DFT results

| Crystal | Symmetry | Case | Functional | Remark | Result | measured |
|---|---|---|---|---|---|---|
| RbCuO | #139 | - | HSE06 | doubtful: it includes the strain energy of another functional's geometry | formation energy -0.98 eV/atom | - |
| MnGe2I6 | #12 | - | HSE06 | - | largest spin moment on one atom 4.538 μB | - |
| GaAl2P2As | #119 | - | PBEsol+D3(BJ) | - | elastic constant C13 66.20 GPa; elastic constant C33 127.0 GPa; elastic constant C44 57.69 GPa; Poisson's ratio (Hill average) 0.280; Vickers hardness (empirical estimate) 6.757 GPa; longitudinal speed of sound in a polycrystal 6.497 km/s | - |
| Ca2Cu2AsSb | #187 | +2.4% biaxial strain in the (10-10) plane | LDA | without LO-TO splitting | highest zone-center phonon frequency 246 cm-1 | - |
| BeSe | #129 | +0.5% uniaxial strain along [100] | r2SCAN+D3(BJ) | - | theoretical smallest direct gap 3.145 eV | unstrained BeSe (zincblende, F-43m): smallest direct gap 5.5 eV (direct gap at zone centre) |
| In5As3SO2 | Pmm2 | -0.8% uniaxial strain along [100] | r2SCAN | - | volume 26.2 Å³/atom | - |
| Al2PSb | Pmc21 | at 6 GPa | HLE17 | - | theoretical smallest direct gap 1.626 eV | - |
| SrNiZnGe2 | #107 | - | MACE-MPA-0 (machine-learned potential) | - | bulk modulus 68 GPa | - |